Computed values

crystal	case	functional	remark	Bader charge on the adsorbate (net, positive for electron loss) [e]	adsorption-induced work function change [eV]
CF2 adsorbed on bare Au(111)	coverage 0.86 per nm², intact	r2SCAN+rVV10	the real surface's reconstruction is left out	-0.16	0.03